When C46H26Br6N8O12 (space group P-1, #2) is calculated with DD-r2SCANH, the computed E_g (direct) is 3.389 eV.
We ran r²SCAN on Rh8MoTa (space group Cmmm, #65) (under biaxial strain of +2% in the (001) plane) and found that its average DOS within approximately ±0.2 eV of the Fermi level is 1.071 states/eV per atom, its strain-induced change in total energy is 11.98 meV atom⁻¹ and its average in-plane stress (tensile positive) is 6.468 GPa.
When NiMnZr6 (space group I4/mmm, #139) is calculated with r²SCAN, the computed E_gap is 0.0 eV.
We ran HSE on Hg2Cd4SeTe5 (space group Cm, #8) (external pressure of 3 GPa) and found that its computed E_gap is 1.0 eV.
We ran GGA-PBEsol on Sc8AsPBi6 (space group Immm) (+0.5% biaxial strain in the (100) plane) and found that its V/N is 24 Å³/atom.
When C16H6S6 (space group C2/c) (at 2 GPa) is calculated with rVV10, the directional harmonic mean hole mass ⟨1/m_h*⟩⁻¹ is 1.033 mₑ.
When GaPd2Pt (space group P4/mmm, #123) is calculated with rMS-RPBEl, the E_form is -0.5 eV per atom.
We ran GGA-PBEsol on CoZrSi (space group Pnma, #62) (under biaxial strain of +3% in the (100) plane) and found that its V/N is 15 Å³/atom.
We ran PET-OMat-S (machine-learned potential) on Mn2CaTl2Te4 (space group C2/m, #12) and found that its bulk modulus B_0 is 19 GPa.
We ran mBJ on SnGe3Se3Te (space group Amm2, #38) (under biaxial strain of +2% in the (100) plane) and found that its strong-absorption edge at α = 10 × 10⁴ cm⁻¹ is 1.083 eV, its reflectance (589 nm) is 62.48 %, its index of refraction at 589 nm is 4.990, its k at 589 nm is 4.162, its index of refraction at 193 nm is 1.129 and its k at 193 nm is 1.978.
We ran r²SCAN on PbZrO3 (space group P4mm) and found that its crystal density is 7.856 g/cm³, its avg. NN distance r_NN is 2.140 Å, its unit cell dimension a is 4.138 Å, its cell length c is 4.277 Å and its average Zr-site bond length (6 nearest neighbors) is 2.110 Å. Experimentally, PbZrO3 (Pbam) has a density of 8.3 g/cm³.
We ran r2SCAN+D3(BJ) on Ta2Te3 (space group C2/m, #12) (-1.5% [010] uniaxial strain) and found that its maximum distance from Te to its first-shell neighbors is 2.886 Å and its average strain perpendicular to the loading direction is 0.397 %.